## bare monoclinic HfO2(-111), ordered monolayer of the phosphonic acid C12H11O3P (R-PO(OH)2 → RPO3H* + H*, R = biphenyl-4-yl, H* on a surface anion), 4.58 molecules per nm², 2 per cell
rev-vdW-DF2 results
remark: this kind of calculation missed its lab check; such changes were mostly too negative; a proton has passed between the heads, so the equation gives their average form
work function change upon coating (vacuum level shift, no band bending): -1.61 eV